A neutral Pd vacancy (site 1 of 5) in ZrPd14Sn (space group P4/mmm) (32-atom cell, from the pure elements) was studied in DFT-PBEsol, where its formation energy equals 1.7 eV.